Computed values

ordered In0.5Ga0.5S [P-6m2] | PET-OMAD-S+D3(BJ) (machine-learned potential) | formation energy per atom -0.64 eV atom⁻¹
InGaAl2O6 [R3] | SevenNet-0 (machine-learned potential) | formation energy per atom -2.35 eV atom⁻¹
Ga3Al5N8 [P3m1], P3m1 order with 25% unlike pairs | LDA (remark: doubtful: it includes the strain energy of another functional's geometry) | formation energy per atom -1.32 eV atom⁻¹
Li2TaNbO6 [R-3] | PBEsol | formation energy per atom -2.70 eV atom⁻¹
Zn2VAsO7 [C2/m], C2/m site ordering, fraction of unlike pairs = 0% | PBEsol | formation energy per atom -1.71 eV atom⁻¹
Zr2RuNb2N5 [R3m] | r²SCAN+rVV10 (remark: doubtful: it includes the strain energy of another functional's geometry) | formation energy per atom -1.27 eV atom⁻¹
Zr2TiVSi4 [Pmmm] | PET-MAD-S 1.6 (machine-learned potential) | formation energy per atom -0.41 eV atom⁻¹
HfGe2SiO8 [C2] | PBEsol | formation energy per atom -2.37 eV atom⁻¹
Hg2Cd2S3Se [P3m1] | PBE+D3(BJ) (remark: doubtful: it includes the strain energy of another functional's geometry) | formation energy per atom -0.45 eV atom⁻¹
Co2Fe [I4/mmm] | PBE | formation energy per atom 0.02 eV atom⁻¹
Li2MnSnO4 [Imma] | PBE+U | formation energy per atom -2.13 eV atom⁻¹
GeGa2Te4 [I-4m2] | PBEsol | formation energy per atom -0.07 eV atom⁻¹
HfSn3O8 [C222] | PBEsol | formation energy per atom -2.12 eV atom⁻¹
AgSbSSe [R3m] | r2SCAN | formation energy per atom -0.12 eV atom⁻¹
ordered HfSe1.5Te0.5 [P-3m1], P-3m1 site ordering, fraction of unlike pairs = 12% | PET-MAD-S 1.6 (machine-learned potential) (remark: doubtful: it includes the strain energy of another functional's geometry) | formation energy per atom -1.39 eV atom⁻¹
ordered Ta0.5Nb0.5N [P-6m2] | PET-OMat-S (machine-learned potential) | formation energy per atom -1.09 eV atom⁻¹